1. bare NiAl(110), O atom (bonded to 2 Al and Ni of the surface; one of 2 alike) of reacted O2 (split into 2 × O (on Al and Ni)), coverage 1.08 per nm²: r²SCAN ΔSCF on r²SCAN+rVV10 geometries (remark: its lab check passed, but had no case like this; other products may be lower) O 1s core-level binding energy relative to EF (calibrated against one experimental peak) 529.71 eV
2. amorphous Al2O3 surface at a coverage of 7.2 OH per nm², surface O atom (bonded to 2 H and Al; 0.1 Å below the adsorbate-free surface's top heavy atom) beside reacted HCl (split into Cl (on Al) and H (on O)), adsorbate coverage of 0.90 per nm²: r²SCAN ΔSCF on r²SCAN+rVV10 geometries (remark: its lab check passed, but had no case like this; one small patch, and a learned potential made the glass; the surface is metastable, as it has a lower form; other products may be lower) O 1s BE (vs. E_vac of the adsorbate-free surface, one-point calibration to experiment) 540.70 eV, ΔBE(O 1s) vs. the substrate peak 4.67 eV, initial-state component of the O 1s binding energy shift with respect to the substrate line 2.97 eV, O 1s XPS shift due to final-state effects, measured from the substrate's own peak 1.70 eV
3. OH-terminated α-cristobalite SiO2(101) bearing 4.9 single Si–OH groups per square nanometer, surface O atom (bonded to H and Si, and to P of the adsorbate; donating an H bond to O; level with the adsorbate-free surface's top heavy atom) beside intact adsorbed PF5, adsorbate coverage of 0.61 per nm²: r²SCAN ΔSCF on r²SCAN+rVV10 geometries (remark: its lab check passed, but had no case like this; at best metastable, as a reacted form is lower) O 1s BE (vs. E_vac of the adsorbate-free surface, one-point calibration to experiment) 539.87 eV, ΔBE(O 1s) vs. the substrate peak 1.89 eV, initial-state component of the O 1s binding energy shift with respect to the substrate line 1.68 eV, O 1s XPS shift due to final-state effects, measured from the substrate's own peak 0.21 eV
4. hydroxylated MgO(111) surface with 13.1 bridging OH groups per nm², O atom (in C2F3O2; bonded to C; accepting 2 H bonds from O) of the adsorbed product of the step OH* + CF3COOH → O2CCF3* + H2O, adsorbate coverage of 1.09 per nm²: r²SCAN ΔSCF on r²SCAN+rVV10 geometries (remark: its lab check passed, but had no case like this; the product may have lower forms; less sure, as electrons probably drifted into a level that the hole pulls down) O 1s BE (vs. E_vac of the adsorbate-free surface, one-point calibration to experiment) 535.39 eV, ΔBE(O 1s) vs. the substrate peak 3.16 eV, O 1s XPS shift due to final-state effects, measured from the substrate's own peak 0.46 eV
5. amorphous HfO2 surface at a coverage of 6.7 OH per nm², surface O atom (bonded to H and Hf, and to Mg of the adsorbate; 1.2 Å below the adsorbate-free surface's top heavy atom; one of 2 alike) beside intact adsorbed MgCp2, adsorbate coverage of 0.84 per nm²: HSE06 ΔSCF on r²SCAN+rVV10 geometries (remark: its lab check passed, but had no case like this; one small patch, and a learned potential made the glass; partly dissociated, with a bond stretched by over 18%) O 1s BE (vs. E_vac of the adsorbate-free surface, one-point calibration to experiment) 535.47 eV, ΔBE(O 1s) vs. the substrate peak 1.12 eV
6. Mo(110) with one threefold-site O atom per two top-layer Mo atoms (2×1 periodicity), O atom (bonded to H and S; donating an H bond to O) of intact adsorbed MeSO3H, adsorbate coverage of 0.89 per nm²: RPBE ΔSCF on r²SCAN+rVV10 geometries (remark: its lab check passed, but had no case like this; at best metastable, as a reacted form is lower) O 1s core-level binding energy relative to EF (calibrated against one experimental peak) 533.16 eV
7. gaseous tris(tert-butoxo)bismuth (Bi(OtBu)3), O atom (bonded to C and Bi; one of 3 alike), isolated molecular species: PBEsol ΔSCF on r²SCAN+rVV10 geometries (remark: its lab check passed, but lacked some of these elements) O 1s binding energy (referenced to the vacuum level, calibrated to one measured line) 536.12 eV, XPS chemical shift of O 1s vs. O bonded to 2 H in H2O(g) -3.78 eV
8. amorphous Al2O3 between Mo(110) electrodes with 6.2 more O per nm², O atom (bonded to 2 Al at 1.75 to 1.79 Å and 1 Mo at 2.15 Å; 2.2 Å into the amorphous Al2O3 from the electrode's outer plane) in a stack: LAK ΔSCF on r²SCAN geometries (remark: atoms' shifts narrowly missed their lab check; one small model of the interface; the stack has a lower, rebuilt form; the oxide's binding energies are probably too high) O 1s core-level binding energy referenced to EF and calibrated against one experimental peak 530.98 eV